DFT results

When the reaction [C2H5O]* + MoO2Cl2 → Cl* + [C2H5O]MoO2Cl at a full inhibitor layer of ethanol (bound by EtOH + OH* → C2H5O* + H2O; 3.4 per nm²), less one molecule per cell, on amorphous MoO₃ with an OH density of 4.1 nm⁻², as a model of native Mo oxide (in-plane cell area 1.46 nm², pressure of the gas 10 Pa) is calculated with transition-state theory on optB88-vdW//r2SCAN+rVV10 (remark: not checked against measurements; from a constrained structure, not a true saddle; in the adsorbed product the ligand only bridges to the surface; one patch of a glass that a learned potential made; the constraint may raise the top; the products lie above the transition state; with estimated vibrations), the common logarithm of the rate coefficient for the reverse process (per second) at 400 °C is 10.8.

We ran optB88-vdW//r2SCAN+rVV10 on the reaction Hf(NMe2)4 → C8H23HfN4* + H* (by C-H scission; Hf(NMe2)4 = tetrakis(dimethylamido)hafnium) at a full inhibitor layer of benzenethiol (bound by PhSH → C6H5S* + ½ H2; 1.9 per nm²), less one molecule per cell, on clean Ru(0001) (simulation cell cross-section 1.57 nm²) (remark: not checked against measurements) and found that its energy of the transition state with respect to the separated reactants is -1.75 eV, its transition-state energy relative to the adsorbed state is 0.47 eV, its transition-state destabilization by the inhibitor (positive if raised), inhibited minus uninhibited surface at their respective best sites is 0.97 eV and its energy change of reaction from isolated reactants to adsorbed products is -2.36 eV.

We ran transition-state theory on r2SCAN+rVV10 on the reaction [C6H5O]* + Hf(NMe2)4 → NMe2* + [C6H5O]Hf(NMe2)3 (Hf(NMe2)4 = tetrakis(dimethylamido)hafnium) at a full inhibitor layer of phenol (bound by phenol → C6H5O* + H*; 1.7 per nm²) on amorphous Si₃N₄ film surface with NH₂ and NH site densities of 4.3 and 4.3 nm⁻², respectively (in-plane cell area 1.16 nm², pressure of the gas 10 Pa) (remark: not checked against measurements; from a constrained structure, not a true saddle; its edge-sharing tetrahedra may be unusually reactive; one patch of a glass that a learned potential made; the slab has a lower form; with estimated vibrations) and found that its lg(r_net / s⁻¹) per site, competing pathways excluded, T = 150 °C is -14.5, its lg(r_net / s⁻¹) per site, competing pathways excluded, T = 250 °C is -12.7 and its lg(r_net / s⁻¹) per site, competing pathways excluded, T = 350 °C is -11.4.

When the reaction Mo(C6H6)2 → C12H11Mo* + H* (by C-H scission) at a full inhibitor layer of butanethiol (bound by BuSH → C4H9S* + ½ H2; 6.1 per nm²), less one molecule per cell, on clean W(110) (in-plane cell area 1.48 nm², pressure of the gas 10 Pa) is calculated with transition-state theory on r2SCAN+rVV10 (remark: not checked against measurements; a structure isn't fully relaxed; from a constrained structure, not a true saddle; the inhibitors move aside, over an unknown barrier; the reference layer relaxed to a lower form; the top may be a constrained point on the way into the layer; with estimated vibrations), the log10 of the fraction of impinging molecules that react at 250 °C is -13.9.

When the reaction O-H* + Mo(cht)(CO)3 → O-Mo(CO)3(cht·H)* (Mo(cht)(CO)3 = tricarbonyl(cycloheptatriene)molybdenum) on amorphous HfO2 with 6.7 OH per nm² (1.19 nm² cell, gas at 10 Pa) is calculated with transition-state theory on HSE06-D3(BJ)//r2SCAN+rVV10 (remark: r2SCAN+rVV10 missed its lab check on sticking probabilities; a higher saddle may lie on the way; a lower path may exist; one patch of a glass that a learned potential made; with estimated vibrations), the log k (base 10, k in s⁻¹) for the surface reaction from the adsorbed state at 250 °C is -5.6.

When the reaction O-H* + ZrCp(NMe2)3 → O-Zr(C5H5)(NMe2)2* + HNMe2 (ZrCp(NMe2)3 = (cyclopentadienyl)tris(dimethylamido)zirconium) at a full inhibitor layer of (dimethylamino)trimethylsilane (bound by SiMe3(NMe2) + H* → SiC3H9* + C2H7N; 2.8 per nm²), less one molecule per cell, on amorphous SiO2 with 4.1 OH per nm² (1.45 nm² cell) is calculated with rev-vdW-DF2//r2SCAN+rVV10 (remark: not checked against measurements; one patch of a glass that a learned potential made; the slab has a lower form), the energy change of reaction from isolated reactants to adsorbed products is -0.81 eV.

We ran rev-vdW-DF2//r2SCAN+rVV10 on the reaction C8H18O3P* + H2 → OctPO3H2 + H* at a full inhibitor layer of octylphosphonic acid (bound by OctPO3H2 → PC8H18O3* + ½ H2; 5.9 per nm²) on clean Mo(110) (simulation cell cross-section 1.54 nm²) (remark: r2SCAN+rVV10 missed its lab check on layers' densities and losses) and found that its energy of the transition state with respect to the separated reactants is 1.16 eV, its energy change of reaction from isolated reactants to adsorbed products is 1.15 eV and its ΔE_r for non-interacting reactants going to non-interacting products, with the surface annealed is 1.00 eV.

We ran optB88-vdW//r2SCAN+rVV10 on H2 adsorbed on AlN(0001), with NH2 on three in four of the top Al atoms and NH3 on the rest, carrying the product of N-H* + Ru(EtCp)(NC4H4) → N-Ru(EtCp)* + pyrrole (1.00 nm² cell) (remark: not checked against measurements; the polar slab has an unscreened field; the precursor's own reaction is doubtful) and found that its energy of molecular adsorption, with negative values meaning bound is -0.11 eV.

When the reaction O-H* + Hf(MeCp)2Me(OMe) → O-Hf(MeCp)2(OMe)* + CH4 (Hf(MeCp)2Me(OMe) = methoxo(methyl)bis(methylcyclopentadienyl)hafnium) on 4H-SiC(0001) surface with one OH group bonded to each topmost Si (simulation cell cross-section 0.98 nm²) is calculated with r2SCAN+rVV10 (remark: not checked against measurements; on the hexagonally stacked one of this polytype's two terraces), the energy change of reaction from isolated reactants to adsorbed products is -1.21 eV, the net reaction energy with reactants and products at infinite separation is -1.02 eV, the ΔE_r for non-interacting reactants going to non-interacting products, with the surface annealed is -1.56 eV and the desorption energy E_des of the gas-phase product is 0.19 eV.

When the reaction Ru(C6H6)(chd) → C12H13Ru* + H* (by C-H scission; Ru(C6H6)(chd) = (benzene)(1,3-cyclohexadiene)ruthenium) on clean (001) surface of C54-type TiSi₂ (simulation cell cross-section 1.57 nm²) is calculated with RPBE//r2SCAN+rVV10 (remark: not checked against measurements; the slab has a lower form), the ΔE_r for forming the adsorbed products from the non-interacting reactants, with the surface annealed is -0.82 eV.

We ran HSE06-D3(BJ)//r2SCAN+rVV10 on the reaction O-[C3H9Si]* + MoO2(acac)2 → O-MoO(acac)2(O[C3H9Si])* (MoO2(acac)2 = bis(acetylacetonato)dioxomolybdenum) at a full inhibitor layer of (dimethylamino)trimethylsilane (bound by SiMe3(NMe2) + H* → SiC3H9* + C2H7N; 2.7 per nm²) on OH-terminated amorphous Al₂O₃ (7.2 OH nm⁻²) (simulation cell cross-section 1.11 nm²) (remark: not checked against measurements; one patch of a glass that a learned potential made; the slab has a lower form) and found that its energy of the transition state with respect to the separated reactants is 1.08 eV, its transition-state energy relative to the adsorbed state is 2.09 eV and its energy change of reaction from isolated reactants to adsorbed products is 0.38 eV.

We ran r2SCAN+rVV10 on the reaction N-H* + MoF6 → N-MoF5* + HF on θ-TaN(0001), with a full layer of NH in the places of the next N (0.89 nm² cell) (remark: not checked against measurements; its electronic state is in doubt) and found that its energy change of reaction from isolated reactants to adsorbed products is -1.35 eV, its net reaction energy with reactants and products at infinite separation is -1.12 eV and its desorption energy E_des of the gas-phase product is 0.24 eV.

We ran transition-state theory on optB88-vdW//r2SCAN+rVV10 on the reaction RuCpEt(CO)2 → Ru(C5H5)(CO)2* + Et* (RuCpEt(CO)2 = dicarbonyl(cyclopentadienyl)(ethyl)ruthenium) on clean (100)-oriented TiN surface (in-plane cell area 1.16 nm², pressure of the gas 10 Pa) (remark: r2SCAN+rVV10 missed its lab check on sticking probabilities; a structure isn't fully relaxed) and found that its Arrhenius activation energy of the reaction from the adsorbed state at 250 °C is 1.23 eV, its log k (base 10, k in s⁻¹) for the surface reaction from the adsorbed state at 250 °C is 3.4, its common logarithm of the rate coefficient for the reverse process (per second) at 250 °C is -3.4 and its log10 of the fraction of impinging molecules that react at 250 °C is -1.7.

We ran transition-state theory on rev-vdW-DF2//r2SCAN+rVV10 on tricarbonyl(1,3-cyclohexadiene)ruthenium adsorbed on a full inhibitor layer of pyridine (bound by pyridine → C5H4N* + ½ H2; 4.7 per nm²) on clean Cu(111) (in-plane cell area 1.48 nm², pressure of the gas 10 Pa) (remark: not checked against measurements; with estimated vibrations) and found that its log10 θ_eq of the intact molecule at 250 °C, neglecting reactions is -11.5.

When the reaction O-H* + Ru(EtCp)2 → O-Ru(EtCp)* + EtCpH (Ru(EtCp)2 = bis(ethylcyclopentadienyl)ruthenium) on OH-terminated wurtzite ZnO(0001) with a bridging hydroxyl density of 5.6 nm⁻² (simulation cell cross-section 1.08 nm²) is calculated with rev-vdW-DF2//r2SCAN+rVV10 (remark: r2SCAN+rVV10 missed its lab check on barriers; a higher saddle may lie on the way; the polar slab has an unscreened field), the transition-state energy relative to the adsorbed state is 1.87 eV and the energy of the transition state with respect to the separated reactants is 1.02 eV.

We ran rev-vdW-DF2//r2SCAN+rVV10 on H2 adsorbed on a full inhibitor layer of 3-hexyne (bound by hexyne → C6H9* + ½ H2; 3.0 per nm²) on clean Pt(111) (simulation cell cross-section 1.67 nm²) (remark: r2SCAN+rVV10 missed its lab check on layers' densities and losses) and found that its energy of molecular adsorption, with negative values meaning bound is -0.08 eV.

When the reaction O-H* + MoO2(acac)2 → O-MoO(OH)(acac)2* (MoO2(acac)2 = bis(acetylacetonato)dioxomolybdenum) on Cu₂O(100) with bridging OH at an areal density of 5.6/nm², standing in for copper's native oxide (simulation cell cross-section 1.43 nm²) is calculated with HSE06-D3(BJ)//r2SCAN+rVV10 (remark: r2SCAN+rVV10 missed its lab check on barriers; a higher saddle may lie on the way; an unconfirmed saddle), the energy of the transition state with respect to the separated reactants is 0.01 eV.

When the reaction O-[C3H9Si]* + Ru(EtCp)2 → O-Ru(EtCp)* + [C3H9Si]EtCp (Ru(EtCp)2 = bis(ethylcyclopentadienyl)ruthenium) at a full inhibitor layer of (dimethylamino)trimethylsilane (bound by SiMe3(NMe2) + H* → SiC3H9* + C2H7N; 3.3 per nm²), less one molecule per cell, on Si₀.₅Ge₀.₅(100) terminated with OH on the Si atom and H on the Ge atom of every dimer, on alternate sides of the row (simulation cell cross-section 1.22 nm²) is calculated with optB88-vdW//r2SCAN+rVV10 (remark: not checked against measurements; from a constrained structure, not a true saddle; one random arrangement of the alloy), the energy of the transition state with respect to the separated reactants is 4.05 eV and the transition-state energy relative to the adsorbed state is 5.28 eV.

We ran HSE06-D3(BJ)//r2SCAN+rVV10 on the reaction Ge-H* + MoOCl4 → Ge-MoOCl3* + HCl on Ge(100)-(2×1), with one H on each dimer atom (1.28 nm² cell) (remark: not checked against measurements) and found that its energy change of reaction from isolated reactants to adsorbed products is -0.95 eV, its net reaction energy with reactants and products at infinite separation is -0.66 eV and its desorption energy E_des of the gas-phase product is 0.30 eV.

We ran r2SCAN+rVV10 on the reaction O-H* + MoCl5 → O-MoCl4* + HCl at a full inhibitor layer of butanal (bound by butanal + H* → C4H9O*; 3.0 per nm²), less one molecule per cell, on hydroxylated m-ZrO₂(1̄11) surface (4.5 bridging OH/nm²) (simulation cell cross-section 1.33 nm²) and found that its reacting H–Cl bond distance at the saddle point is 1.58 Å, its reacting Mo–O bond distance at the saddle point is 1.84 Å, its reacting O–H bond distance at the saddle point is 1.23 Å and its reacting Mo–Cl bond distance at the saddle point is 3.07 Å.

When (1-ethyl-1,4-cyclohexadiene)(ethylbenzene)ruthenium adsorbed on model native oxide of W: a-WO₃, 4.1 OH nm⁻² (simulation cell cross-section 1.46 nm²) is calculated with transition-state theory on rev-vdW-DF2//r2SCAN+rVV10 (remark: not checked against measurements; an electron probably moves on adsorption; crowded by its periodic images; one patch of a glass that a learned potential made; the adsorbed molecule is an ion), the activation energy of non-dissociative desorption at 250 °C (Arrhenius) is 0.89 eV, the common logarithm of k_des in s⁻¹ for the molecularly adsorbed species leaving intact at 150 °C is 7.2, the common logarithm of k_des in s⁻¹ for the molecularly adsorbed species leaving intact at 250 °C is 9.3, the common logarithm of k_des in s⁻¹ for the molecularly adsorbed species leaving intact at 350 °C is 10.7 and the common logarithm of k_des in s⁻¹ for the molecularly adsorbed species leaving intact at 450 °C is 11.6.

When tricarbonyl(trimethylenemethane)ruthenium adsorbed on a full inhibitor layer of butanethiol (bound by BuSH + OH* → C4H9S* + H2O; 5.7 per nm²) on wurtzite CoO(0001) with 5.7 bridging OH per nm² (a model of cobalt's native oxide) (1.40 nm² cell) is calculated with HSE06-D3(BJ)//r2SCAN+rVV10 (remark: not checked against measurements), the energy of molecular adsorption, with negative values meaning bound is -0.34 eV.

When the reaction N-H* + MoCl5 → N-MoCl4* + HCl on Si(100)-2×1 fully covered by H–Si–Si–NH₂ dimers with the same orientation along the row (in-plane cell area 1.18 nm², pressure of the gas 10 Pa) is calculated with transition-state theory on rev-vdW-DF2//r2SCAN+rVV10 (remark: this method missed its lab check on sticking probabilities; a higher saddle may lie on the way; includes a rearrangement of the surface; the adsorbed molecule has a nearly broken bond; the saddle covers only part of the step; the saddle may be that of another motion), the Arrhenius activation energy of the reaction from the adsorbed state at 250 °C is 0.41 eV and the log k (base 10, k in s⁻¹) for the surface reaction from the adsorbed state at 250 °C is 7.7.

We ran r2SCAN+rVV10 on the reaction O-H* + RuO4 → O-RuO3(OH)* on OH/H₂O-terminated GaN(0001), with OH on 3/4 and H₂O on 1/4 of the topmost Ga atoms (simulation cell cross-section 1.05 nm²) (remark: other bonds change too; the polar slab has an unscreened field; the slab has a lower form) and found that its H–O separation at the saddle point for the bond that forms is 1.13 Å, its Ru–O separation at the saddle point for the bond that forms is 2.01 Å, its d_TS(O–H) of the bond cleaved in the reaction is 1.27 Å, its lower bound for the imaginary normal-mode frequency of the first-order saddle point is 235 cm⁻¹ and its zero-point vibrational energy (ZPVE) correction to the transition-state energy vs separated reactants is -0.05 eV.